Simulation summary

Crystal; Space group; Theory; C44 [GPa]; νH; Longitudinal wave velocity of the polycrystalline aggregate [km/s]; Shear sound speed (polycrystalline) [km/s]; θD from the mean sound velocity [K]
Al2S3 (aluminum sulfide); I41md, no. 109; MACE-MPA-0 (machine-learned potential); 19.60; 0.266; 5.223; 2.950; 336.9